Q: What does r2SCAN+rVV10 give for W/Mg(0001) (single adatom, B step, triangular microfacet) (remark: the adatom is metastable, as it's lower once it enters or rearranges the surface; functionals disagree on its spin)?
A: The dNN(Mg) at the step foot is 2.75 Å and the unsigned Hirshfeld atomic spin moment at the foot of the step is 3.70 μ_B.